Simulation summary

* polar orthorhombic hafnium dioxide in Pca2$_{1}$, defect pair of a carbon dopant on an oxygen site and the hydrogen interstitial (C$_{\mathrm{O}}$–H$_{\mathrm{i}}$), lowest-energy configuration for each charge state: r2SCAN meta-GGA (remark: not checked against measurements) (−/3−) charge transition level above the VBM 4.12 eV, pressure coefficient of ε(-1/-3) − E$_{V}$ 15 meV/GPa, shift per unit pressure of the (-1/-3) trap depth measured from the conduction band edge, E$_{C}$ − E$_{T}$ -4 meV/GPa
* amorphous In-Ga-Zn-O (In:Ga:Zn = 2:2:1), O atom (bonded to 3 Ga; 2.34 Å from the defect) at interstitial H (charge -1; as a hydroxyl; nearest metals Zn at 2.5 Å, Ga at 2.5 Å, In at 2.7 Å, Ga at 2.8 Å and Ga at 2.8 Å): r2SCAN meta-GGA (remark: such values missed their lab check; a learned potential made the glass; metals trap two of the electrons, and in HSE06 such forms are almost never as stable as charge +1) C_Q(¹⁷O) 5.81 MHz, electric-field-gradient (EFG) asymmetry η 0.40
* tetragonal (P42/nmc) ZrO2 with uncompensated vacancies on 3.12% of the O sites, clamped to the polar phase's (111) plane at -2% biaxial strain, in its own lowest orientation, Zr32O62 cell: DFT-LDA (remark: the same calculation in r2SCAN+rVV10 missed its lab check) mean strain-clamped static permittivity, electronic plus ionic 35.6, static ε^S$_{33}$ in the film frame, fourfold axis at ~55° to the film normal 38.9, lowest principal static κ at fixed strain 20.3, intermediate principal static dielectric constant (strain-clamped) 41.1, highest principal component of the static clamped-strain permittivity 45.2
* clean C54-type TiSi$_{2}$(001) in comparison with amorphous SiO$_{2}$ at a surface OH concentration of 4.1 per nm², initial uptake of HfCl4 after the inhibitor aniline (100 Pa; a layer with a one-molecule gap in each cell wherever it stays), precursor pressure of 10 Pa: transition-state theory on optB88-vdW//r2SCAN+rVV10 (no better than guessing on published processes) (remark: r2SCAN+rVV10 missed its lab check on sticking probabilities; first steps on ideal surfaces, not a film's selectivity; one patch of a glass that a learned potential made; the limits are for a further step that takes 1 s or no time; the slab has a lower form; this approach missed its lab check on selectivity; uptake on TiSi2(001) is rough) lower bound of log10 of the TiSi$_{2}$(001)-to-SiO$_{2}$ uptake-rate ratio at 150 °C -12.6, lower bound of log10 of the TiSi$_{2}$(001)-to-SiO$_{2}$ uptake-rate ratio at 250 °C -13.6, lower bound of log10 of the TiSi$_{2}$(001)-to-SiO$_{2}$ uptake-rate ratio at 350 °C -14.2, log10 of the TiSi$_{2}$(001)/SiO$_{2}$ uptake rate ratio, upper limit, at 150 °C -2.8, log10 of the TiSi$_{2}$(001)/SiO$_{2}$ uptake rate ratio, upper limit, at 250 °C -3.2, log10 of the TiSi$_{2}$(001)/SiO$_{2}$ uptake rate ratio, upper limit, at 350 °C -3.3
* orthorhombic Lu$_{4}$Ni$_{13}$C$_{4}$ in Cmmm, r²SCAN meta-GGA geometry, axes labelled b, a, c from longest to shortest: LAK ρλ along the a axis at constant λ 26.8 ×10⁻¹⁶ Ω m², b-axis ρ₀λ figure of merit in the constant-mean-free-path approximation 20.4 ×10⁻¹⁶ Ω m², ρλ along the c axis at constant λ 29.4 ×10⁻¹⁶ Ω m², resistivity times electron mean free path (same λ for all states, from the directional mean of the conductivity) 24.9 ×10⁻¹⁶ Ω m²
* gaseous Si(NHSiMe3), name: (trimethylsilylamido)silicon: ωB97M-V//ωB97X-D3(BJ) weight of Si-centered 3p orbitals in the vertical-ionization hole orbital 94 %, RMS radius of the orbital vacated by vertical ionization 1.8 Å
* disordered RuO$_{2}$ layer on Ru(0001), with 3.8 OH per nm² (a model of ruthenium's native oxide), reaction [C2H3O2]* + Ru(tmm)(CO)3 → [C2H3O2]Ru(tmm)(CO)2* + CO (Ru(tmm)(CO)3 = tricarbonyl(trimethylenemethane)ruthenium) at a full inhibitor layer of acetic acid (bound by AcOH + OH* → C2H3O2* + H2O; 3.8 per nm²), 1.57 nm² supercell: r2SCAN+rVV10 (remark: an unconfirmed saddle; one patch of a glass that a learned potential made) Bader charge on the reacting O atom in the transition state -1.22 e, Bader charge on the reacting Ru atom in the transition state 0.91 e, Bader charge on the reacting C atom in the transition state 1.17 e
* an O vacancy in a stack of amorphous ZrO2 between Pt(111) electrodes, 5.9 Å from the electrode's outer plane at interface 1, in the amorphous ZrO2, at a site bonded to 3 Zr, 9.9×10¹³ per cm²: HSE06 hybrid DFT (remark: one site in one model; the defect moves or rebonds away from this site; includes another atom's leaving its site; only metastable here; run without spin) defect charge state with E$_{F}$ aligned to the electrode Fermi level 2 e, number of electrons donated to the metal gate by the defect, Bader partitioning 0.84, closest Zr-Zr approach across the vacancy 3.57 Å
* a-Al$_{2}$O$_{3}$ (7.2 OH/nm²), tetrakis(dimethylamido)hafnium adsorbed on a full inhibitor layer of (dimethylamino)trimethylsilane (bound by SiMe3(NMe2) + H* → SiC3H9* + C2H7N; 2.7 per nm²), less one molecule per cell,, 1.11 nm² supercell: HSE06-D3(BJ)//r2SCAN+rVV10 (remark: not checked against measurements; one patch of a glass that a learned potential made; the slab has a lower form) molecular adsorption energy, E(surface + molecule) − E(surface) − E(molecule) -1.14 eV
* reaction Zn(C2H5)(hfac)* → Zn(hfac)* + C2H5* on Ru(0001), hfac: hexafluoroacetylacetonate: optB88-vdW//rev-vdW-DF2 (remark: the same calculation in rev-vdW-DF2 missed its lab check; no saddle, as the path falls straight to the products) barrier along the proposed path, relative to the adsorbed reactant 0.33 eV, maximum energy along the proposed reaction path, relative to the gas-phase reactant -2.66 eV
* one F atom replacing one O atom in amorphous In-Ga-Zn oxide (In:Ga:Zn atomic ratio 3:1:1), O site with Ga–O = 2.00 Å and In–O = 2.19, 2.32, 2.34 Å before defect formation, E$_{F}$ = E$_{CBM}$, chemical potentials from ½F$_{2}$ and ½O$_{2}$: HSE06 hybrid DFT (remark: a learned potential made the glass; not checked against measurements; one site in one model) defect formation energy E^f[X^q] for q = +1 -1.22 eV, defect formation energy E^f[X^q] for q = -1 0.26 eV
* neutral Fe atom interacting with a neutral Tc atom in vacuum, lowest state found, referenced to the free atoms: scalar-relativistic Hartree-Fock (remark: not checked against measurements) E$_{int}$ at R = 2 Å 3.621 eV
* reaction TiHCl(g) + e⁻ → TiCl⁺(g) + H⁻(g) + e⁻: B2GP-PLYP-D3(BJ)//ωB97X-D3(BJ) (remark: not checked against measurements) thermochemical threshold E$_{th}$(0 K) 9.20 eV
* Si–O bond scission in Si(OSiH$_{3}$)$_{3}$-OSiH$_{3}$, a molecular model of SiO$_{2}$, via acidic hydrolysis with H$_{3}$O⁺ in water, 3 added explicit waters, c(etchant) = 1 mol/L, along the associative path: r2SCAN-D4/SMD//B3LYP-D4 (remark: this method missed its lab check; the change with temperature is unreliable; the vibrations don't confirm a saddle; probably too high, as the hydronium must stay beside the bond) base-10 logarithm of the per-bond Eyring rate in s⁻¹ at 80 °C and an etchant concentration of 1 mol L⁻¹ -3.6, base-10 logarithm of the per-bond Eyring rate in s⁻¹ at 160 °C and an etchant concentration of 1 mol L⁻¹ -2.7
* amorphous Ru72B28, without spin: r2SCAN meta-GGA (remark: not checked against measurements; a learned potential made the glass) density 10.73 g/cc, density of states at the Fermi level 0.76 states/(eV atom)
* a-InGaZnO$_{4}$ obtained at a quenching rate of 270 K ps⁻¹, Ga atom (bonded to 4 O at 1.79 to 1.86 Å), non-defective cell, melt-quench realization 1: r2SCAN with semicore states (remark: such values missed their lab check; a learned potential made the glass) ⁷¹Ga quadrupolar coupling constant C_Q 19.7 MHz